With r²SCAN, we obtain for ZnTiWO6 (P2_1, No. 4) a bulk modulus of 86 GPa.
Calculations on orthorhombic perovskite BaZrS3 with HSE06 yield a theoretical band gap of 1.80 eV. Measurements on BaZrS3 (Pnma) find a band gap of 1.73 eV (perovskite, direct, UV-Vis and photoluminescence).
Calculations on BaSr3Zn4Sn19 (R3c, No. 161) with r2SCAN+rVV10 yield a theoretical band gap of 0.48 eV.
With GGA-PBEsol, we obtain for Ba6NiIn2 (P-62m, No. 189) a net magnetic moment of 0.00 μB/atom.
With r²SCAN, we obtain for TlCuS (P4/nmm, No. 129) a bulk modulus of 26 GPa.
Calculations on ZnPdO3 (R3c, No. 161) (start: r²SCAN, carriers: electrons) with G0W0@r2SCAN, with spin-orbit coupling where it matters, averaged at 300 K, over all directions yield a mean electron mass by G0W0 of 1.19 mₑ.
With r2SCAN, for the best-conducting or the mean polarisation, we obtain for CaNd2NS2 (P-3m1, No. 164) (remark: above a zero of ε1 at 1.31 eV that is too damped to count) an energy of the lowest plasmon for the best-conducting or the mean polarisation of 11.84 eV.
With r²SCAN, we obtain for BaBi4Sn4O15 (Cmc21) a net magnetic moment of 0.00 μB/atom.
Calculations on a (110) slab of Li3SnGe2 (Cmcm, No. 63) with r2SCAN+rVV10 (remark: perhaps lowered by a distortion) yield a surface energy of 0.52 J/m2.
With HSE06, we obtain for LiSbO2 (C2/c) a theoretical band gap of 3.82 eV.
Calculations on RbBaTiTaO6 (P63/mmc) with r²SCAN yield a volume of 13.6 Å³/atom.
Calculations on Rb12Th6Se19 (P1, No. 1) with r2SCAN+rVV10 yield a density of 5.16 g/cm³, an energy above competing phases of 32 meV/atom and a cohesive energy of 4.44 eV/atom.
Calculations on Ni3Pt (P6_3/mmc, No. 194) with r²SCAN yield a largest atomic moment of 0.90 μB, a magnetisation of 0.70 T, a size of the spin polarisation at Fermi level of 66 % and a lead of parallel spins over the best other order of 48 meV per magnetic atom. Experimentally, Ni0.75Pt0.25 (alloy) has a saturation moment per atom of 0.44 μB.
Calculations on Ni5CoS4 (C2, No. 5) with GGA-PBEsol yield a volume of 12.7 Å³/atom.
Calculations on Na5Ca3Pd (P-62m, No. 189) with r²SCAN yield a net magnetic moment of 0.00 μB/atom.
Calculations on FeAl(BO3)2 (R-3, No. 148) (temperature: 300) with Boltzmann equation in r2SCAN+U yield a mean width of the phonons, as a share of their frequency, at 300 K by the Boltzmann equation in r2SCAN+U of 0.78 % and a share of the lattice thermal conductivity that is tunnelling between modes at 300 K by the Boltzmann equation in r2SCAN+U of 1.44 %.